Calculated properties

Crystal & System & Method & Remark & Result \\
\hline
SiH2Cl2/α-Al2O3(0001) (clean surface) & associative (non-dissociative) adsorption at 0.73 nm⁻² & rev-vdW-DF2//r2SCAN+rVV10 & not checked against measurements; at best metastable, as a reacted form is lower in r2SCAN+rVV10 & electronic adsorption energy ΔE_ads, exothermic negative -0.82 eV \\
H2S adsorbed on bare β-Si3N4(0001) & coverage 0.67 per nm², intact & ωB97M-V//r2SCAN+rVV10 & not checked against measurements; the surface is metastable, as it has a lower form; at best metastable, as a reacted form is lower in r2SCAN+rVV10 & electronic adsorption energy ΔE_ads, exothermic negative -1.47 eV \\
dicobalt hexacarbonyl tert-butylacetylene adsorbed on Si(100)-(2×1), with one OH and one H on each dimer, and every OH on the same side of the row & associative (non-dissociative) adsorption at 0.42 nm⁻² & r2SCAN+rVV10 & not checked against measurements & electronic adsorption energy ΔE_ads, exothermic negative -0.77 eV \\
GaN(0001) with OH on three of every four top Ga atoms and H2O on the fourth, with adsorbed HfCl4 & associative (non-dissociative) adsorption at 0.95 nm⁻² & RPA@PBEsol//r2SCAN+rVV10 & not checked against measurements; the slab has an unscreened polarization field; the surface is metastable, as it has a lower form; a bond of the surface opens & electronic adsorption energy ΔE_ads, exothermic negative -1.95 eV \\
HBr adsorbed on Si-terminated ZrSi2(021) (axes c < a < b) & - & RPBE//rev-vdW-DF2 & the same calculation in rev-vdW-DF2 missed its lab check; some starts fell apart, so it may be short-lived & adsorbate binding energy (negative = attractive) 0.12 eV \\
SiO adsorbed on Al/Co-terminated CoAl(110) & - & RPBE//rev-vdW-DF2 & the same calculation in rev-vdW-DF2 missed its lab check & adsorbate binding energy (negative = attractive) -2.10 eV; E_f [H2O(g)/SiH4(g)/H2(g) reference] -0.74 eV \\
C2H5SH adsorbed on the clean AlN(10-10) surface & associative (non-dissociative) adsorption at 1.08 nm⁻² & r2SCAN+rVV10 & not checked against measurements; at best metastable, as a reacted form is lower in r2SCAN+rVV10 & electronic adsorption energy ΔE_ads, exothermic negative -1.42 eV \\
CH2 adsorbed on bare Rh(111) & coverage 1.01 per nm², intact & vdW-DF2 & the same calculation in r2SCAN+rVV10 missed its lab check; at best metastable, as a reacted form is lower in r2SCAN+rVV10 & electronic adsorption energy ΔE_ads, exothermic negative -3.68 eV \\
AlMe3 adsorbed on hydroxylated rutile SnO2(110), with 4.7 terminal OH and 4.7 bridging OH per nm² & coverage 0.78 per nm², intact & ωB97M-V//r2SCAN+rVV10 & not checked against measurements; depends on the slab's thickness; counts from the monomer, though the vapour can be largely dimers; at best metastable, as a reacted form is lower in r2SCAN+rVV10 & electronic adsorption energy ΔE_ads, exothermic negative -1.31 eV \\
tBuNH2 adsorbed on bare cubic TaN(100), distorted & associative (non-dissociative) adsorption at 0.65 nm⁻² & vdW-DF2 & the same calculation in r2SCAN+rVV10 missed its lab check; the thin slab distorts; the surface is metastable, as it has a lower form & electronic adsorption energy ΔE_ads, exothermic negative -1.26 eV \\
AlCl(ads) on Ni(111) & - & optB88-vdW//rev-vdW-DF2 & the same calculation in rev-vdW-DF2 missed its lab check & adsorbate binding energy (negative = attractive) -2.91 eV; energy of formation from Al(s), HCl(g) and H2(g) -2.71 eV \\
acetic acid adsorbed on fluorinated monoclinic HfO2(001), with 7.6 bridging F per nm² & associative (non-dissociative) adsorption at 0.95 nm⁻² & HSE06-D3//r2SCAN+rVV10 & not checked against measurements; one of several forms of this termination; the surface is metastable, as it has a lower form & electronic adsorption energy ΔE_ads, exothermic negative -1.64 eV \\
NbCl5 on hydroxylated monoclinic ZrO2(-111) with 4.5 bridging OH per nm² & associative (non-dissociative) adsorption at 0.75 nm⁻² & HSE06-D3//r2SCAN+rVV10 & not checked against measurements; a bond of the surface opens & electronic adsorption energy ΔE_ads, exothermic negative -3.28 eV \\
Ni(tmeda)Cl2 adsorbed on Ni/Si-terminated NiSi(111) precovered with 2.6 Si per nm² & 1.54 nm² cell, tmeda: tetramethylethylenediamine & RPBE//rev-vdW-DF2 & the same calculation in rev-vdW-DF2 missed its lab check on clean surfaces; an adsorbed state may be short-lived; may be bound too weakly, as this method favours another spin & adsorbate binding energy (negative = attractive) -0.19 eV \\
atomic N adsorbed on the clean InP(110) surface & adsorbate loading of 0.68 per nm² & rev-vdW-DF2//r2SCAN+rVV10 & the same calculation in r2SCAN+rVV10 missed its lab check; a bond of the surface opens & electronic adsorption energy ΔE_ads, exothermic negative -3.62 eV; adsorption energy using one-half the total energy of free N2 as the zero 1.54 eV \\
I2 adsorbed on Al-terminated γ-TiAl(110) & - & optB88-vdW//rev-vdW-DF2 & the same calculation in rev-vdW-DF2 missed its lab check & adsorbate binding energy (negative = attractive) -1.34 eV; formation energy relative to HI(g) and H2(g) -1.38 eV \\
CH3C(CH2)OH(ads) on RhAl(110) with Al/Rh termination & - & RPBE//rev-vdW-DF2 & the same calculation in rev-vdW-DF2 missed its lab check & adsorbate binding energy (negative = attractive) -0.03 eV; E_f [CH4(g)/H2O(g)/H2(g) reference] 3.69 eV \\
CH3(ads) on Ru(0001) & - & rev-vdW-DF2 & this method missed its lab check & adsorbate binding energy (negative = attractive) -2.48 eV; formation energy relative to CH4(g) and H2(g) -0.02 eV \\
H2 on 2×1-reconstructed Si0.5Ge0.5(100) with both atoms of each dimer capped by one Cl & associative (non-dissociative) adsorption at 0.82 nm⁻² & HSE06-D3//r2SCAN+rVV10 & not checked against measurements; one random arrangement of the alloy & electronic adsorption energy ΔE_ads, exothermic negative -0.06 eV \\
atomic H adsorbed on the clean NiO(100) surface & adsorbate loading of 0.73 per nm² & RPBE-D3//r2SCAN+rVV10 & not checked against measurements; no Hubbard U & electronic adsorption energy ΔE_ads, exothermic negative -1.78 eV; adsorption energy using one-half the total energy of free H2 as the zero 0.50 eV \\
Al(CH3)2Cl/RuO2(110) (clean surface) & associative (non-dissociative) adsorption at 0.85 nm⁻² & rev-vdW-DF2 & the same calculation in r2SCAN+rVV10 missed its lab check; partly dissociated, with a bond stretched by over 18%; counts from the monomer, though the vapour can be largely dimers; at best metastable, as a reacted form is lower in r2SCAN+rVV10 & electronic adsorption energy ΔE_ads, exothermic negative -2.75 eV \\
SiMe2(NMe2)2 adsorbed on bare TiN(100) & associative (non-dissociative) adsorption at 0.86 nm⁻² & vdW-DF2 & the same calculation in r2SCAN+rVV10 missed its lab check & electronic adsorption energy ΔE_ads, exothermic negative -0.92 eV \\
CO adsorbed on Ir(111), with a quarter layer of O in fcc hollows (2×2) & coverage 0.98 per nm², intact & rev-vdW-DF2 & not checked against measurements & electronic adsorption energy ΔE_ads, exothermic negative -2.16 eV \\
clean p(2×2) Ge(100) with tilted (buckled) surface dimers and adsorbed C2H2 & associative (non-dissociative) adsorption at 0.78 nm⁻² & RPBE-D3//r2SCAN+rVV10 & the same calculation in r2SCAN+rVV10 missed its lab check & electronic adsorption energy ΔE_ads, exothermic negative -1.46 eV \\